{"formula": "amorphous InGaZnO4 surface carrying 6.9 × 10¹⁴ OH/cm²", "case": "band of the symmetric N-C stretch of CH3 bonded to N (one mode per cell) at the reacting site before the step O-H* + O-SiMe2(NMe2)* → (O)2SiMe2* + HNMe2 (earlier: SiMe2(NMe2)2 binds at O-H and loses NMe2 as HNMe2), cell area 1.2 nm²", "xc": "r²SCAN+rVV10", "remark": "such values missed their lab check in r2SCAN+rVV10; one small patch, and a learned potential made the glass", "harmonic wavenumber [cm-1]": 948, "harmonic wavenumber with D in place of H [cm-1]": 827}
{"formula": "α-cristobalite SiO2(101) with 4.9 single silanols per nm²", "case": "band of the Si-O stretch of OH bonded to Hf and Si (one mode per cell) at the reacting site after the step O-HfI3* + H2O → O-HfI2(OH)* + HI (earlier: HfI4 binds at O-H and loses I as HI), 1.6 nm² cell", "xc": "r²SCAN+rVV10", "remark": "such values missed their lab check in r2SCAN+rVV10; the product may have lower forms; less sure, as it couples to atoms that were held", "harmonic wavenumber [cm-1]": 820, "harmonic wavenumber with D in place of H [cm-1]": 802}
{"formula": "bare Rh(111)", "case": "gain peak (mostly the umbrella of CH3 bonded to C) in the infrared difference spectrum (after less before, reacting groups only, field normal to the surface, 20 cm-1 line width) of the step ZnEt2 → ZnEt* + Et*, 1.0 nm² cell", "xc": "r²SCAN+rVV10", "remark": "such values missed their lab check in r2SCAN+rVV10; the product may have lower forms", "harmonic wavenumber [cm-1]": 1389}
{"formula": "clean 2×1-reconstructed Si(001) surface", "case": "band of the rock of SiH3 bonded to Si (one mode per cell) at the reacting site after the step Si2H6(g) → Si2H5* + H* (at the two atoms of one dimer (bare Si and bare C)), cell area 2.4 nm²", "xc": "DFT-PBEsol", "remark": "the product may have lower forms", "harmonic wavenumber [cm-1]": 455}
{"formula": "dicopper oxide", "sg": "Pn-3m", "case": "H interstitial defect (H_i), charge 0, D2d symmetry, local vibrational mode: the 2nd highest of 2 found about its light atoms, 2-fold degenerate", "xc": "DFT-r2SCAN", "remark": "its lab check passed, but had no case like this; may lie within the host's longitudinal optical band", "harmonic wavenumber [cm-1]": 679, "harmonic wavenumber (from the fewer displacements used to compare functionals) [cm-1]": 681}
{"formula": "monoclinic ZrO2", "sg": "P21/c", "case": "N on O's site next to Y on Zr's site, charge +3, at a 3-fold site of O, C1 symmetry, local vibrational mode: the 2nd highest of 2, an asymmetric O-N-O stretch", "xc": "RPBE at r²SCAN's lattice", "remark": "its lab check passed, but had no case like this", "harmonic wavenumber [cm-1]": 909}
{"formula": "hexagonal gallium mononitride", "case": "vacancy-B pair (VN–BGa), charge +3, Cs symmetry, local vibrational mode: the 3rd highest of 9, mostly of atoms other than the defect's B", "xc": "PBEsol at r²SCAN's lattice", "harmonic wavenumber [cm-1]": 801}
{"formula": "bare iridium (111) substrate", "case": "band of the C-H stretch of CH bonded to two C and Ir (the higher in wavenumber of 2 such; 4 modes per cell) at the reacting site after the step RuCp2 → Ru(C5H5)* + C5H5*, cell area 1.0 nm²", "xc": "r²SCAN+rVV10", "remark": "such values missed their lab check in r2SCAN+rVV10; the product may have lower forms", "harmonic wavenumber (intensity-weighted mean) [cm-1]": 3174, "anharmonic wavenumber (Morse estimate) [cm-1]": 3044, "harmonic wavenumber with D in place of H [cm-1]": 2348}
{"formula": "clean monoclinic HfO2(-111) surface", "case": "band of the antisymmetric Si-C stretch of CH3 bonded to Si (mixed with the rock of CH3 bonded to Si; 2 modes per cell) at the reacting site after the step SiMe3(NMe2) → SiMe3* + NMe2*, cell area 1.3 nm²", "xc": "rev-vdW-DF2", "remark": "such values missed their lab check in r2SCAN+rVV10; the product may have lower forms", "harmonic wavenumber (intensity-weighted mean) [cm-1]": 664}
{"formula": "β-Si3N4(0001) with 6.0 NH2 and 6.0 NH per nm²", "case": "gain peak (mostly the N-H stretch of weakly hydrogen-bonded NH2 bonded to Hf and Si) in the infrared difference spectrum (after less before, reacting groups only, field normal to the surface, 20 cm-1 line width) of the step N-H* + HfBr4 → N-HfBr3* + HBr, 1.5 nm² cell", "xc": "r²SCAN+rVV10", "remark": "such values missed their lab check in r2SCAN+rVV10; the product may have lower forms", "harmonic wavenumber [cm-1]": 3317}
{"formula": "bare silver (111) substrate", "case": "band of the rock of CH3 bonded to Si (mixed with the antisymmetric Si-C stretch of CH3 bonded to Si; the 3rd highest in wavenumber of 3 such; 2 modes per cell) at the reacting site after the step SiMe3(NMe2) → SiMe3* + NMe2*, cell area 1.2 nm²", "xc": "rev-vdW-DF2", "remark": "such values missed their lab check in r2SCAN+rVV10; the product may have lower forms", "harmonic wavenumber (intensity-weighted mean) [cm-1]": 662}
{"formula": "bare ruthenium (0001) substrate", "case": "band of the antisymmetric deformation of CH3 bonded to three Ru (2 modes per cell) at the reacting site after the step NMe2* → NMe* + CH3* (earlier: NMe2 is adsorbed alone), cell area 1.0 nm²", "xc": "rev-vdW-DF2", "remark": "such values missed their lab check in r2SCAN+rVV10; the product may have lower forms", "harmonic wavenumber (intensity-weighted mean) [cm-1]": 1278}